DFT results

wurtzite ZnO containing 25 at.% cadmium relative to total cations, (0001) film, biaxial strain ε = +1%, one Zn36Cd12O48 quasirandom cell, no domain walls
functional: DFT (r2SCAN)
remark: not checked against measurements
elastic stiffness coefficient c11 (Voigt notation): 184 GPa
elastic stiffness coefficient c12 (Voigt notation): 117 GPa
elastic stiffness coefficient c13 (Voigt notation): 104 GPa
elastic stiffness coefficient c33 (Voigt notation): 165 GPa
elastic stiffness coefficient c44 (Voigt notation): 34 GPa

Ga-doped wurtzite ZnO with Ga on 8.33% of cation sites and charge-compensating vacancies on 4.17% of cation sites, zero stress, one Zn42Ga4O48 special quasirandom structure (SQS), single-domain
functional: r²SCAN+rVV10
remark: not checked against measurements
elastic stiffness coefficient c11 (Voigt notation): 191 GPa
elastic stiffness coefficient c12 (Voigt notation): 117 GPa
elastic stiffness coefficient c13 (Voigt notation): 102 GPa
elastic stiffness coefficient c33 (Voigt notation): 196 GPa
elastic stiffness coefficient c44 (Voigt notation): 36 GPa

polar orthorhombic (Pca21) ZrO2 with Ca on 3.12% of the cation sites and compensating vacancies on 1.56% of the O sites, (111) film at +2% biaxial strain, one quasi-random Zr31CaO63 cell, single domain, axis 1 the long one and 3 along the polarization as counted from fluorite
functional: DFT (LDA)
remark: not checked against measurements
elastic stiffness coefficient c11 (Voigt notation): 311 GPa
elastic stiffness coefficient c22 (Voigt notation): 374 GPa
elastic stiffness coefficient c33 (Voigt notation): 374 GPa
elastic stiffness coefficient c23 (Voigt notation): 126 GPa
elastic stiffness coefficient c13 (Voigt notation): 106 GPa
elastic stiffness coefficient c12 (Voigt notation): 136 GPa

wurtzite-structure GaN containing 4.17 at.% calcium and 2.08 at.% niobium relative to total cations, zero stress, one Ga45Ca2NbN48 special quasirandom structure (SQS), single-domain
functional: hybrid DFT (HSE06)
remark: not checked against measurements
elastic stiffness coefficient c11 (Voigt notation): 337 GPa
elastic stiffness coefficient c12 (Voigt notation): 130 GPa
elastic stiffness coefficient c13 (Voigt notation): 102 GPa
elastic stiffness coefficient c33 (Voigt notation): 355 GPa
elastic stiffness coefficient c44 (Voigt notation): 91 GPa

polar Pca2₁ ZrO2 containing Mg on 3.12% of cation sites together with compensating O-site vacancies on 1.56% of O sites, (001) film with εxx = εyy = -3% in the film plane, one quasirandom Zr31MgO63 supercell, monodomain, index 1 for the long axis, index 3 for the polarization direction relative to fluorite
functional: r²SCAN+rVV10
remark: not checked against measurements
elastic stiffness coefficient c11 (Voigt notation): 446 GPa
elastic stiffness coefficient c22 (Voigt notation): 376 GPa
elastic stiffness coefficient c33 (Voigt notation): 416 GPa
elastic stiffness coefficient c23 (Voigt notation): 161 GPa
elastic stiffness coefficient c13 (Voigt notation): 143 GPa
elastic stiffness coefficient c12 (Voigt notation): 217 GPa

wurtzite-structure AlN containing 25 at.% zinc and 12.5 at.% tantalum relative to total cations, zero stress, one Al30Zn12Ta6N48 special quasirandom structure (SQS), single-domain
functional: DFT (LDA)
remark: not checked against measurements
elastic stiffness coefficient c11 (Voigt notation): 314 GPa
elastic stiffness coefficient c12 (Voigt notation): 140 GPa
elastic stiffness coefficient c13 (Voigt notation): 119 GPa
elastic stiffness coefficient c33 (Voigt notation): 273 GPa
elastic stiffness coefficient c44 (Voigt notation): 85 GPa

wurtzite-type ZnO containing 8.33 at.% substitutional selenium on an anion basis, single-domain configuration, supercell of Zn48O44Se4, σij = 0 for all components
functional: DFT (r2SCAN)
remark: not checked against measurements
elastic stiffness coefficient c11 (Voigt notation): 191 GPa
elastic stiffness coefficient c12 (Voigt notation): 113 GPa
elastic stiffness coefficient c13 (Voigt notation): 102 GPa
elastic stiffness coefficient c33 (Voigt notation): 214 GPa
elastic stiffness coefficient c44 (Voigt notation): 37 GPa

wurtzite GaN containing 16.7 at.% lutetium relative to total cations, (0001) film, biaxial strain ε = -1%, one Ga40Lu8N48 quasirandom cell, no domain walls
functional: DFT-PBEsol
remark: not checked against measurements
elastic stiffness coefficient c11 (Voigt notation): 298 GPa
elastic stiffness coefficient c12 (Voigt notation): 139 GPa
elastic stiffness coefficient c13 (Voigt notation): 114 GPa
elastic stiffness coefficient c33 (Voigt notation): 299 GPa
elastic stiffness coefficient c44 (Voigt notation): 72 GPa